Task: estimate the r2SCAN result for an O atom (bonded to 1 In, 1 Ga and 1 Zn at 1.83 to 2.16 Å) in amorphous In-Ga-Zn oxide (In:Ga:Zn = 1:2:1) (defect-free, quenched sample 5) (remark: such values missed their lab check; a learned potential made the glass).
Answer: ¹⁷O C_Q 6.38 MHz and asymmetry parameter of the nuclear quadrupole interaction 0.52

Q: What does r2SCAN give for an O atom (neighbours Ga at 1.83 Å (which has 4 O), Zn at 1.96 Å (4 O), In at 2.13 Å (6 O); 2.18 Å from the defect) at an O vacancy holding one H (charge +1; as H on metal; the missing O was bonded to 1 In, 2 Ga and 1 Zn; nearest metals Ga at 2.0 Å, Zn at 2.1 Å, In at 2.3 Å, Ga at 2.4 Å and Ga at 3.4 Å) in amorphous In-Ga-Zn oxide (In:Ga:Zn = 2:3:1) (remark: such values missed their lab check; a learned potential made the glass; includes a lasting rearrangement of the glass)?
A: The ¹⁷O C_Q is 4.63 MHz and the asymmetry parameter of the nuclear quadrupole interaction is 0.82.

Task: estimate the HSE06 on r2SCAN geometries result for an O atom (bonded to 2 In and 1 Zn; 3.99 Å from the defect) at an O vacancy holding one H (charge -1; as H on metal; the missing O was bonded to 4 In; nearest metals In at 1.7 Å, In at 1.9 Å, In at 2.6 Å, In at 2.6 Å and In at 4.0 Å) in amorphous In-Ga-Zn oxide (In:Ga:Zn = 10:1:1) (remark: such values missed their lab check; a learned potential made the glass; it may ionize in a larger cell; metals trap two of the electrons, and in HSE06 such forms are almost never as stable as charge +1).
Answer: ¹⁷O C_Q 3.17 MHz

Task: estimate the r2SCAN result for an O atom (bonded to 2 In and 2 Zn; to 2 In and 1 Zn without the defect; 3.39 Å from the defect) at an O vacancy with one H 3.3 Å away (charge -1; as H on metal; the missing O was bonded to 3 In and 1 Zn; the metals nearest to the vacant site are In at 1.8 Å, In at 1.9 Å, In at 2.0 Å, In at 3.4 Å and In at 3.5 Å) in amorphous ternary oxide containing indium and zinc in a mole ratio of 2 to 1 (remark: such values missed their lab check; a learned potential made the glass; metals trap two of the electrons, and in HSE06 such forms are almost never as stable as charge +1).
Answer: ¹⁷O C_Q 2.74 MHz and asymmetry parameter of the nuclear quadrupole interaction 0.53

Q: What does r2SCAN give for an O atom (bonded to 2 Ga and 1 Zn at 1.83 to 2.02 Å) in amorphous ternary oxide containing gallium and zinc in a mole ratio of 5 to 1 (sample 7, generated by quenching, no defect introduced) (remark: such values missed their lab check; a learned potential made the glass)?
A: The ¹⁷O C_Q is 5.30 MHz and the asymmetry parameter of the nuclear quadrupole interaction is 0.57.

Task: estimate the r2SCAN result for an O atom (bonded to 1 In, 1 Ga and 1 Zn at 1.83 to 2.09 Å) in amorphous indium gallium zinc oxide with an atomic ratio of In:Ga:Zn = 1:4:1 (sample 5, generated by quenching, no defect introduced) (remark: such values missed their lab check; a learned potential made the glass).
Answer: ¹⁷O C_Q 5.19 MHz and asymmetry parameter of the nuclear quadrupole interaction 0.28

Q: What does HSE06 on r2SCAN geometries give for an O atom (bonded to 3 Ga; 3.98 Å from the defect) at interstitial H (charge -1; as H on metal; nearest metals Ga at 1.5 Å, Ga at 2.4 Å, Ga at 3.1 Å, Ga at 3.2 Å and Ga at 3.3 Å) in Ga2O3 in the amorphous phase (remark: such values missed their lab check; a learned potential made the glass; usually not the lowest form at this charge)?
A: The ¹⁷O C_Q is 5.79 MHz.

Task: estimate the HSE06 on r2SCAN geometries result for an O atom (bonded to 2 In and 1 Zn; 3.43 Å from the defect) at an O vacancy (charge 0; the missing O was bonded to 2 In and 2 Zn; nearest metals Zn at 1.6 Å, In at 1.9 Å, In at 2.4 Å, Zn at 2.6 Å and Ga at 3.3 Å) in amorphous In-Ga-Zn oxide (In:Ga:Zn = 1:1:2) (remark: such values missed their lab check; a learned potential made the glass).
Answer: ¹⁷O C_Q 4.25 MHz